Calculated properties

Calculations on B2PAs in #115 with r2SCAN yield a lattice constant a of 3.292 Å, a lattice constant c of 4.662 Å, a density of 4.190 g/cm³ and a mean distance to the nearest neighbour of 2.000 Å.

Calculations on Al3SbAs2 in P3m1 with PBE (remark: without LO-TO splitting) yield a highest zone-center phonon of 359 cm⁻¹.

Calculations on SnGe3S2Se2 in #44 with PW91 yield a theoretical band gap of 0.5 eV.

With SevenNet-l3i5 (machine-learned potential), we obtain for Fe7Co in #229 ((001)-plane biaxial strain: +2%, cell clamped out of plane) an energy relative to the unstrained cell of 15.29 meV/atom and a mean in-plane stress, positive in tension of 9.909 GPa.

With PBEsol, we obtain for CoAl3 in #221 (uniaxial strain ε = +2.4% along [111]) a lattice constant a of 3.777 Å, a density of 4.313 g/cm³, a mean distance to the nearest neighbour of 2.644 Å, a shortest distance from Co to its first shell of neighbours of 2.644 Å, a longest distance from Co to its first shell of neighbours of 2.698 Å and a mean transverse strain of -0.647 %.

With PBE, we obtain for Ir2Pt2GeSi in P3m1 a density of states within about 0.2 eV of the Fermi level of 0.502 states/eV per atom.

Calculations on La3YO4Cl4 in #107 with PBE yield an electron effective mass of 0.93 electron masses.

With GFN1-xTB (tight binding), we obtain for a nanosheet of ordered W0.5Mo0.5Se2 (uniaxially strained by +0.75% along a shortest lattice vector) a hole mass (harmonic mean over directions) of 0.954 m_e, an energy relative to the unstrained cell of 0.497 meV/atom and a uniaxial stress, positive in tension of 0.655 N/m.

With PBEsol, we obtain for Ag5In3Sb4 in Pmm2 (+3.6% shear strain between [001] and [010]) a mean distance to the nearest neighbour of 2.929 Å, a shortest distance from Sb to its first shell of neighbours of 2.898 Å and a longest distance from Sb to its first shell of neighbours of 3.443 Å.

With r2SCAN, we obtain for LiCr4Ni3O12 in #204 a theoretical gap between filled and empty bands at the mesh's k-points, which can be wider than the band gap (0 if under 0.1 eV) of 0.00 eV.

Calculations on MnFePtCo in #47 (+0.5% equibiaxial strain in (100)) with PBEsol yield a magnetic moment of 0.0 μB per atom.

Calculations on Si2N2O in Cmc21 (+1% uniaxial strain along [001]) with MS2 yield an electron effective mass of 0.45 electron masses.